DFT results

formula  system  method  remark  result
low-density a-InGaZnO₄ (ρ = 5.24 g/cm³)  O atom (bonded to 2 Ga and 1 Zn; 3.39 Å from the defect) at interstitial H (charge -1; as a hydroxyl; nearest metals Ga at 2.6 Å, In at 2.7 Å, In at 2.7 Å, In at 2.9 Å and Zn at 3.0 Å)  HSE06 on r2SCAN geometries  such values missed their lab check; a learned potential made the glass; metals trap two of the electrons, and in HSE06 such forms are almost never as stable as charge +1; includes a lasting rearrangement of the glass  quadrupole coupling C_Q of ¹⁷O 5.45 MHz
amorphous In-Ga oxide (In:Ga = 1:1)  O atom (bonded to 1 In and 2 Ga; to 1 In and 3 Ga without the defect; 2.58 Å from the defect) at an O vacancy holding two H (charge +2; as one H on metal and a hydroxyl; the missing O was bonded to 1 In and 2 Ga; nearest metals Ga at 1.8 Å, Ga at 1.9 Å, In at 2.4 Å, Ga at 3.4 Å and In at 3.8 Å)  HSE06 on r2SCAN geometries  such values missed their lab check; a learned potential made the glass  quadrupole coupling C_Q of ¹⁷O 4.03 MHz
a-GaZnO (Ga:Zn = 1:2)  O atom (bonded to 2 Ga and 1 Zn; 3.93 Å from the defect) at interstitial H (charge +1; as a hydroxyl; nearest metals Ga at 2.4 Å, Zn at 2.5 Å, Zn at 2.6 Å, Ga at 2.8 Å and Zn at 3.1 Å)  r²SCAN  such values missed their lab check; a learned potential made the glass  quadrupole coupling C_Q of ¹⁷O 4.92 MHz; field-gradient asymmetry η 0.53
a-GaZnO (Ga:Zn = 2:1)  O atom (bonded to 2 Ga and 1 Zn; 3.12 Å from the defect) at an O vacancy holding one H (charge +1; as H on metal; the missing O was bonded to 3 Ga; nearest metals Ga at 1.8 Å, Ga at 2.0 Å, Ga at 2.3 Å, Ga at 3.3 Å and Zn at 3.4 Å)  LAK on r2SCAN geometries  such values missed their lab check; a learned potential made the glass  quadrupole coupling C_Q of ¹⁷O 5.43 MHz
amorphous 2:1:3 indium-gallium-zinc oxide  O atom (bonded to 1 In and 2 Zn; 2.87 Å from the defect) at an O vacancy holding two H (charge +2; as one H on metal and a hydroxyl; the missing O was bonded to 1 In and 2 Zn; nearest metals Zn at 1.9 Å, In at 2.2 Å, Zn at 2.4 Å, In at 3.1 Å and Zn at 3.6 Å)  LAK on r2SCAN geometries  such values missed their lab check; a learned potential made the glass; the sign means little, as η is near 1  quadrupole coupling C_Q of ¹⁷O 2.07 MHz
amorphous 1:1:2 indium-gallium-zinc oxide  O atom (bonded to 2 Ga and 1 Zn; 3.45 Å from the defect) at interstitial H (charge -1; as H on metal; nearest metals Ga at 1.6 Å, Ga at 2.4 Å, In at 2.4 Å, Zn at 2.5 Å and Zn at 3.2 Å)  LAK on r2SCAN geometries  such values missed their lab check; a learned potential made the glass; usually not the lowest form at this charge  quadrupole coupling C_Q of ¹⁷O 5.52 MHz
In₂O₃ in the amorphous phase  O atom (bonded to 3 In; 2.90 Å from the defect) at interstitial H (charge -1; as H on metal; nearest metals In at 1.8 Å, In at 2.0 Å, In at 2.5 Å, In at 3.3 Å and In at 3.7 Å)  LAK on r2SCAN geometries  such values missed their lab check; a learned potential made the glass; usually not the lowest form at this charge  quadrupole coupling C_Q of ¹⁷O 3.31 MHz
amorphous 1:3:2 indium-gallium-zinc oxide  O atom (bonded to 2 In, 1 Ga and 1 Zn at 2.00 to 2.24 Å), melt-quench model no. 2, without defects  r²SCAN  such values missed their lab check; a learned potential made the glass  quadrupole coupling C_Q of ¹⁷O -3.17 MHz; field-gradient asymmetry η 0.57
a-InGaO (In:Ga = 2:1)  O atom (bonded to 3 Ga; 3.69 Å from the defect) at interstitial H (charge +1; as a hydroxyl; nearest metals Ga at 2.5 Å, Ga at 2.6 Å, In at 2.7 Å, In at 2.8 Å and In at 2.9 Å)  LAK on r2SCAN geometries  such values missed their lab check; a learned potential made the glass  quadrupole coupling C_Q of ¹⁷O 5.01 MHz
amorphous In-Ga-Zn oxide (In:Ga:Zn = 3:1:2)  O atom (bonded to 2 In and 2 Zn; 3.41 Å from the defect) at interstitial H (charge -1; as a hydroxyl; nearest metals Zn at 2.5 Å, Ga at 2.9 Å, In at 2.9 Å, Ga at 2.9 Å and In at 3.0 Å)  r²SCAN  such values missed their lab check; a learned potential made the glass; it may ionize in a larger cell; metals trap two of the electrons, and in HSE06 such forms are almost never as stable as charge +1; the sign means little, as η is near 1  quadrupole coupling C_Q of ¹⁷O 1.37 MHz; field-gradient asymmetry η 0.96
amorphous 2:1:1 indium-gallium-zinc oxide  O atom (bonded to 2 In and 2 Ga; 3.49 Å from the defect) at interstitial H (charge +1; as a hydroxyl; nearest metals In at 2.7 Å, In at 2.7 Å, In at 2.8 Å, In at 3.2 Å and Ga at 3.4 Å)  LAK on r2SCAN geometries  such values missed their lab check; a learned potential made the glass  quadrupole coupling C_Q of ¹⁷O 3.13 MHz
a-InZnO (In:Zn = 1:1)  O atom (bonded to 1 In and 3 Zn at 1.93 to 2.13 Å), melt-quench model no. 2, without defects  r²SCAN  such values missed their lab check; a learned potential made the glass  quadrupole coupling C_Q of ¹⁷O -1.10 MHz; field-gradient asymmetry η 0.33
Ga₂O₃ in the amorphous phase  O atom (bonded to 3 Ga at 1.81 to 1.90 Å) (the lower in coupling of 2 such), melt-quench model no. 1, without defects  r²SCAN  such values missed their lab check; a learned potential made the glass  quadrupole coupling C_Q of ¹⁷O 5.28 MHz; field-gradient asymmetry η 0.65
a-InGaO (In:Ga = 1:2)  O atom (bonded to 1 In and 2 Ga; 3.22 Å from the defect) (the lower in coupling of 2 such) at an O vacancy holding one H (charge +1; as H on metal; the missing O was bonded to 1 In and 2 Ga; nearest metals Ga at 1.9 Å, Ga at 2.0 Å, In at 2.3 Å, In at 3.3 Å and Ga at 3.5 Å)  LAK on r2SCAN geometries  such values missed their lab check; a learned potential made the glass  quadrupole coupling C_Q of ¹⁷O -5.18 MHz
amorphous In-Zn oxide (In:Zn = 1:2)  O atom (bonded to 2 In and 2 Zn at 2.01 to 2.23 Å), defect-free, quenched sample 2  LAK on r2SCAN geometries  such values missed their lab check; a learned potential made the glass  quadrupole coupling C_Q of ¹⁷O 6.04 MHz
amorphous 4:1:1 indium-gallium-zinc oxide  O atom (bonded to 2 In and 2 Zn; 2.98 Å from the defect) at interstitial H (charge -1; as a hydroxyl; nearest metals Zn at 2.3 Å, In at 2.5 Å, In at 2.6 Å, In at 2.6 Å and In at 2.8 Å)  r²SCAN  such values missed their lab check; a learned potential made the glass; it may ionize in a larger cell; metals trap two of the electrons, and in HSE06 such forms are almost never as stable as charge +1  quadrupole coupling C_Q of ¹⁷O 2.00 MHz; field-gradient asymmetry η 0.80